Computed values

Crystal	Symmetry	Case	Method	Remark	Surface energy [J/m2]
BaPbLa$_2$Ga$_2$O$_8$(101) surface	#4	-	r2SCAN	-	0.9
Na$_2$MgSiS$_4$(10$\bar{1}$) surface	#15	-	r2SCAN+rVV10	-	0.4
hexagonal tungsten silicide(0001) surface	-	-	r2SCAN	-	2.0
C15 LuCo$_2$(211) surface	-	-	r2SCAN	-	1.9
Sn2Se3	R-3	(10-11) surface	r2SCAN	-	0.2
Pb4Sn2Ta2O13	Imm2	(013) surface	r2SCAN	-	1.0
Al$_2$CO (aluminium monoxycarbide)	#122	(101) slab	r2SCAN	-	2.2
lithium copper telluride LiCuTe	#120	(101) slab	r2SCAN	-	0.4
intermetallic YSc$_2$Au$_6$(211) surface	#71	-	r2SCAN	-	1.3
columbite-type nickel(II) metavanadate(010) surface	-	-	r2SCAN+U	-	0.7
Li5Al10Nb3V2N20	P21	(102) surface	r2SCAN	may be polar	1.9
Pd3Se4	C2/m	(001) surface	r2SCAN+rVV10	-	0.6